Computed values

r²SCAN gives RuNi5 (Amm2) a net magnetic moment μ of 0.80 Bohr magnetons per atom.
GGA-PBEsol gives U2N2Te (I4/mmm) a net magnetic moment μ of 0.80 Bohr magnetons per atom.
r²SCAN predicts that a (11-20)-oriented surface of Gd2CCl (R-3m) (7.3 Å thick film) has a net magnetic moment μ of 3.75 Bohr magnetons per atom.
r²SCAN predicts that a (001)-oriented surface of Mg2CuAs2O8 (P-1) (12.4 Å thick film) has a net magnetic moment μ of 0.08 Bohr magnetons per atom.
GGA-PBEsol predicts that the (11-20) surface of V2GaC (R3m) (5.8 Å film) has a net magnetic moment μ of 0.21 Bohr magnetons per atom.
GGA-PBEsol gives CeY3S6 (P2_1/m) a net magnetic moment μ of 0.09 Bohr magnetons per atom.
GGA-PBEsol predicts that a (110)-oriented surface of IrRhCoAl3 (P4mm) (6.2 Å thick film) (remark: doubtful) has a net magnetic moment μ of 0.05 Bohr magnetons per atom.
GGA-PBEsol predicts that Ru2RhCo3 (P3m1) has a net magnetic moment μ of 0.75 Bohr magnetons per atom.
r²SCAN gives a (11-20)-oriented surface of Co3Pt2NiSi3 (P3m1) (7.6 Å thick film) a net magnetic moment μ of 0.25 Bohr magnetons per atom.
HISS predicts that the (100) surface of SmRh2Ge2 (I4/mmm) (4.1 Å film) has a net magnetic moment μ of 1.19 Bohr magnetons per atom.
HSE gives a (100)-oriented surface of CoNi2Zn (I4/mmm) (7.1 Å thick film) (remark: doubtful: the cells may be in different spin or electronic states, so their differences needn't come from the stated change) a net magnetic moment μ of 0.82 Bohr magnetons per atom.
rVV10 gives a 2D slab of MnPtSe4 (C2/m) (N = 2 layers) (remark: not the ground state) a net magnetic moment μ of 0.48 Bohr magnetons per atom.